CaPtGeSi (Cmcm) was studied in r²SCAN, where its shear modulus G equals 35.7 GPa, its elastic modulus equals 95.4 GPa, its Poisson coefficient equals 0.33, its density ρ equals 7.20 g/cm^3, its inverse volume compressibility equals 94.1 GPa and its Ranganathan–Ostoja-Starzewski anisotropy index equals 0.35.
Within r²SCAN+rVV10, Rb2SrTlSb2 (Pmc21) is found to have a closest Tl–Sb contact distance of 3.04 Å, a closest Sr–Sb contact distance of 3.37 Å, a closest Rb–Sb contact distance of 3.58 Å and a closest Rb–Tl contact distance of 3.71 Å.